Calculated properties

the reaction Si2H6* + Cl* → SiH3SiH2* + HCl* on Ni-terminated δ-Ni2Si(100) (axes b < a < c) precovered with 5.7 Cl per nm², 1.05 nm² cell by rev-vdW-DF2 (remark: this method missed its lab check on clean surfaces' barriers) → energy of the transition state less that on the clean surface, both relative to the gas 2.03 eV
amorphous ternary oxide containing gallium and zinc in a mole ratio of 5 to 1, O atom (bonded to 3 Ga; 3.76 Å from the defect) at interstitial H (charge -1; as a hydroxyl; nearest metals Ga at 2.4 Å, Ga at 2.6 Å, Zn at 2.7 Å, Ga at 3.0 Å and Ga at 3.2 Å) by DFT-r2SCAN (remark: such values missed their lab check; a learned potential made the glass; metals trap two of the electrons; includes a lasting rearrangement of the glass) → quadrupole coupling C_Q of ¹⁷O -5.22 MHz, field-gradient asymmetry η 0.87
GaAs [F-43m, cubic], Mn replacing Ga at the coherent twin interface with (111) twin plane, twinned by rotation, not reflection, net charge -1 by HSE06 on r²SCAN geometries (VASP) (remark: not checked against measurements; uncertain by about 0.005 eV from the potential step across the fault) → segregation energy (on the site nearest the fault plane, negative if bound, from the side of the polar fault on which the guest's energy is lower) -0.022 eV
bond cleavage in adsorbed SiIN(CH3)2 yielding SiN(CH3)2* + I* on the Mo/Si termination of tetragonal MoSi2(110) by r²SCAN+rVV10//rev-vdW-DF2 (remark: not checked against measurements; an adsorbate has partly split) → reaction energy (each species adsorbed separately) -0.16 eV